{"formula": "gallium at the coincidence-lattice interface of copper (111) with the tantalum-terminated (0001) face of WC-type TaN", "case": "solute coverage 1 atom per 0.66 nm², 4:3 coincidence cell, 30° rotation, TaN strained -0.6% and -0.6%", "xc": "DFT-r2SCAN", "remark": "not checked against measurements; an idealized interface, with no sites tried inside the TaN; the host has moments that may be an artifact; the conductor would break within itself first", "free-surface segregation energy of a solute from a substitutional site in bulk Cu to the Cu fracture surface (negative if bound) [eV]": -0.48}
{"formula": "Ga at the coincidence interface of Cu(111) with Ti-terminated TiN(111)", "case": "one solute atom per 0.66 nm², matched at 4:3 surface cells, rotated by 30°, TiN strained by -2.4% and -2.4%", "xc": "DFT-r2SCAN", "remark": "not checked against measurements; an idealized interface, with no sites tried inside the TiN; the conductor would break within itself first", "free-surface segregation energy of a solute from a substitutional site in bulk Cu to the Cu fracture surface (negative if bound) [eV]": -0.47}
{"formula": "scandium at the Σ17 (410)[001] symmetric tilt boundary in face-centered cubic copper", "case": "solute coverage of one atom per 0.79 nm²", "xc": "DFT-r2SCAN", "remark": "not checked against measurements", "free-surface segregation energy, ΔE_seg^FS, relative to substitutional solute in bulk Cu, for the lowest-energy site on either fracture surface (negative = segregation favored) [eV]": -0.78}
{"formula": "La at the coincidence interface of Cu(111) with β-Si3N4(0001)", "case": "one solute atom per 0.50 nm², matched at 9:1 surface cells, rotated by 0°, Si3N4 strained by -0.3% and -0.3%", "xc": "DFT-r2SCAN", "remark": "not checked against measurements; an idealized interface, with no sites tried inside the Si3N4; the conductor would break within itself first; the fracture surfaces are metastable", "free-surface segregation energy of a solute from a substitutional site in bulk Cu to the Cu fracture surface (negative if bound) [eV]": -4.49}